Calculations on an unsupported (011) thin film of polar orthorhombic HfO2 (space group Pmn21) with a thickness of 5 metal-atom layers (indexed on a 3.4 × 5.1 × 3.8 Å cell, with 2 × (O replaced by 2 F) on each face per 43 Å² cell, faces named by its polarization as cut) with r²SCAN+rVV10 (remark: not checked against measurements; the film left that phase as it relaxed, and what it became depends on the search) yield a slab excess energy over the bulk crystal and isolated HF and H2O at 0 K, divided by the combined area of both faces of -0.273 J/m^2, an energy above the monoclinic bulk (space group P21/c), with HF and H2O referenced to the free molecules at 0 K of 35.9 meV per cation and a vacuum level on the side the polarization points toward minus that on the opposite side of 0.00 eV. Calculations on the vacancy-Si pair (V_C–Si_C) in cubic C (No. 227) (charge 0, spin 1, about D3d symmetry, nucleus: C with 4 C at 1.53 to 1.55 Å, 2.46 Å from the atom with the most spin, mean of 12 alike) with r²SCAN on HSE06 geometries (remark: in a test radical the isotropic part was over 25% off the all-electron value) yield an isotropic HFCC for ¹³C of 4.50 MHz and a dipolar part of the ¹³C hyperfine interaction, (A∥ − A_iso)/2 of 1.44 MHz. Calculations on substitutional Zr on the Al site in cubic ordered In0.25Al0.75P (No. 215) (chemically ordered alloy) with r²SCAN with HSE06 band edges (remark: a further charge may be stable; this method missed its lab check) yield a highest stable charge state of 1 e and a lowest stable charge state q of 0.00 e. With DFT-r2SCAN, we obtain for tetragonal Al3Nb (No. 139) (D0₂₂-type, [110] shear on (001), only the resolved shear stress nonzero) a d(Nb–Al) of the most stretched bond at shear strain γ = 17.5% of 3.118 Å. With DFT-HSE06, we obtain for V_In-mediated Sc_In diffusion in InP (path: the lowest for long-range travel, charge -3) (remark: a rival form or path lies close; the same calculation in r2SCAN missed its lab check) a pressure derivative of the migration barrier, dE_m/dP of -1.0 Å3, a lowest slope of migration energy vs. tensile biaxial strain in the (001) plane among hop orientations of -40 meV/%, a rate of change of the diffusion barrier with equibiaxial tensile strain in the (001) plane, highest value over orientations of 85 meV/%, a smallest signed change in migration barrier per unit tensile strain over all orientations, uniaxial stress along [110] of -26 meV/% and a (∂E_m/∂ε)_max over orientations, uniaxial stress along [110], tension positive of 67 meV/%. Calculations on the gas-phase protolysis MoHCp(CO)3 + HCl → MoCpCl(CO)3 + H2 with r²SCAN-D4//ωB97X-D3(BJ) (remark: the same calculation in ωB97M-V missed its lab check on transition metals' reaction enthalpies) yield a 298 K reaction enthalpy of -24.5 kJ mol⁻¹. Calculations on the Mn-Ti complex formed by replacing two Al atoms with one Mn and one Ti in cubic Al (No. 225) (separated by 4.91 Å in a supercell with 108 lattice sites, nominal site-to-site distance 4.88 Å, 2 host atoms adjacent to both, local moments oppositely aligned) with DFT-r2SCAN yield an excess relaxation volume of the pair over the two separated defects combined of 0.2 Å3, a largest shift in position of any host atom of 0.05 Å, a partial charge on manganese from Bader analysis of -0.38 e, a shortest manganese-aluminum distance of 2.76 Å, a distance of the manganese atom from its nominal lattice position of 0.02 Å and a partial charge on titanium from Bader analysis of 0.91 e. Calculations on copper (100) surface, bare before adsorption, with 7.9 × 10¹⁴ F atoms/cm² adsorbed (cell area 1.01 nm²) with r²SCAN+rVV10 yield a mean atoms-in-molecules (AIM) charge by Bader partitioning for added F with Cu coordination number 2 of -0.68 e and a mean length of the F-Cu bonds formed by added F with Cu coordination number 2 of 1.913 Å. With DFT-r2SCAN, we obtain for an O atom (bonded to 3 In; 2.57 Å from the defect) at interstitial H (charge -1; as H on metal; nearest metals In at 1.9 Å, In at 2.0 Å, In at 2.8 Å, In at 3.0 Å and In at 3.3 Å) in In2O3 (amorphous) (remark: such values missed their lab check; a learned potential made the glass; usually not the lowest form at this charge) a C_Q(¹⁷O) of 4.03 MHz and an EFG asymmetry parameter η of 0.80. Calculations on Au migration by the interstitial mechanism in theta-Al2O3 (C2/m) (path: the lowest for long-range travel along one line, charge +1) with DFT-PBEsol (remark: a rival form or path lies close; not checked against measurements) yield a pressure derivative of the migration barrier, dE_m/dP of 1.2 Å3, a rate of change of the diffusion barrier with equibiaxial tensile strain in the (001) plane of -12 meV/% and a dE_m/dε (uniaxial stress ∥ [100], tensile ε > 0) of 27 meV/%. With DD-PBE0 on HSE06 geometries, we obtain for substitutional Ir on the Sn site in rutile SnO2 (charge +1, spin 1, about D2h symmetry, nucleus: Ir with 6 O at 1.94 to 1.97 Å, part of the defect and with the most spin) a N↑ − N↓ in the atom's Voronoi cell of 1.222 electrons. With rev-vdW-DF2, we obtain for SiF4* dissociation to SiF3* + F* on the Ru/Si termination of CsCl-type RuSi(110), Cl-precovered at 3.1 nm⁻² (A = 0.97 nm²) (remark: this method missed its lab check on clean surfaces' barriers; DFT didn't follow the whole path) a reaction barrier measured from the adsorbed reactant of 0.84 eV, a reverse E_a relative to isolated adsorbed products of 1.24 eV and an apparent activation energy relative to the gas-phase reactant of 0.59 eV. Calculations on the O-Zr pair (O_i–Zr_La) in hexagonal La2O3 (No. 164) (charge 0, spin 1/2, about Cs symmetry, nucleus: La with 8 O at 2.38 to 2.98 Å, 2.98 Å from the atom with the most spin, mean of 2 alike) with PBEsol on HSE06 geometries (remark: this charge is never the stable one; the isotropic part lacks core polarization) yield an isotropic hyperfine constant a_iso of ¹³⁹La of -13.6 MHz and an anisotropic ¹³⁹La hyperfine coupling constant b (A∥ = a + 2b) of -0.76 MHz. With DFT-PBEsol, we obtain for Cu diffusion along the coincidence interface of Ru(0001) with Ta-terminated WC-type TaN(0001) (16:13 surface unit cells, twist angle 13.9°, in-plane strain in TaN of 2.2% and 2.2%) (remark: the same calculation in r2SCAN missed its lab check; an idealized interface) a relative energy of substitutional Cu, referenced to the most stable Cu state there of 0.00 eV. Calculations on an ordinary Si-N bond near the interface of Si3N4 with Si(001) (1.8 Å into the amorphous Si3N4 from interface 1, total charge 0, reaction: among the atoms of Si-N + H2, a step that breaks H-H and forms Si-H, Si-H and N-H) with DFT-r2SCAN (remark: one path at one site in one model; a more direct path may be much lower; not checked against measurements) yield a forward reaction barrier of 1.66 eV and a reverse reaction barrier of 0.57 eV. Calculations on the reaction Ru(acac)3* → Ru(CH3C(O)CHC(CH2)O)(acac)2* + H* on Ru(10-15) precovered with 10.6 B per nm² (1.69 nm² cell, acac: acetylacetonate) with RPBE//rev-vdW-DF2 (remark: the surface itself rearranges; the search may have missed a lower arrangement of the layer) yield an apparent activation energy relative to the gas-phase reactant of 0.28 eV.